Simulation summary

PBE+D3(BJ) run on ordered GeS0.5Se1.5 [No. 156] finished: minimum optical phonon frequency ω_min at the Γ point (imaginary modes negative) = 27.04 cm^-1
PBE run on cuprite copper(I) oxide, +6.75% shear deformation between [001] and [110] finished: minimum optical phonon frequency ω_min at the Γ point (imaginary modes negative) = 68.77 cm^-1
PBE run on ordered Mg0.5Cd0.5Se [No. 160], (10-10) in-plane biaxial strain of +1% finished: minimum optical phonon frequency ω_min at the Γ point (imaginary modes negative) = 45.03 cm^-1
PET-OMAD-S (machine-learned potential) run on TiMo3 [No. 166] finished: minimum optical phonon frequency ω_min at the Γ point (imaginary modes negative) = 184.9 cm^-1
rev-vdW-DF2 run on 1T-vanadium disulfide, in the unit cell of TiS2 finished: minimum optical phonon frequency ω_min at the Γ point (imaginary modes negative) = -74.81 cm^-1
PBE run on Sn2GeSiO8 [Cmm2], -1.5% biaxial strain in the (010) plane finished: minimum optical phonon frequency ω_min at the Γ point (imaginary modes negative) = 125.3 cm^-1
PBE run on β-strontium cyanamide finished: minimum optical phonon frequency ω_min at the Γ point (imaginary modes negative) = 189.0 cm^-1, average ε_∞ = 3.149, long-wavelength index of refraction (isotropic average) = 1.775, double refraction (n_e − n_o) = 0.444
SevenNet-0 (machine-learned potential) run on MoCo3 [No. 221], in the unit cell of TaCo3 finished: minimum optical phonon frequency ω_min at the Γ point (imaginary modes negative) = 126.7 cm^-1
PET-MAD-S 1.6 (machine-learned potential) run on Hf2Au [No. 139], biaxially strained by +1.5% in the (001) plane, cell otherwise fixed finished: minimum optical phonon frequency ω_min at the Γ point (imaginary modes negative) = 78.10 cm^-1
PET-MAD-S 1.6 (machine-learned potential) run on TiMoS5 [No. 31] (remark: doubtful: it relaxed to a cell whose proportions differ from the given one's by over 8%) finished: minimum optical phonon frequency ω_min at the Γ point (imaginary modes negative) = 29.24 cm^-1
revPBE run on ZrO2 (zirconium dioxide) [No. 225], in the unit cell of CeO2 finished: minimum optical phonon frequency ω_min at the Γ point (imaginary modes negative) = -182.3 cm^-1
SevenNet-l3i5 (machine-learned potential) run on SrCaRu2O6 [No. 44] finished: minimum optical phonon frequency ω_min at the Γ point (imaginary modes negative) = 31.39 cm^-1
PBE run on PbTiSb2 [No. 160], uniaxial strain ε = -2.4% along [0001] finished: minimum optical phonon frequency ω_min at the Γ point (imaginary modes negative) = 23.35 cm^-1
PET-OMAD-S (machine-learned potential) run on HfWN2 [No. 187] finished: minimum optical phonon frequency ω_min at the Γ point (imaginary modes negative) = 108.6 cm^-1
PBEsol run on Ba2YTaO6 (barium yttrium tantalate) [No. 225] finished: minimum optical phonon frequency ω_min at the Γ point (imaginary modes negative) = -101.8 cm^-1, average ε_∞ = 4.692, long-wavelength index of refraction (isotropic average) = 2.166, double refraction (n_e − n_o) = 0.000
LDA run on wurtzite cadmium sulphide, (0001) in-plane biaxial strain of -0.8% finished: minimum optical phonon frequency ω_min at the Γ point (imaginary modes negative) = 40.05 cm^-1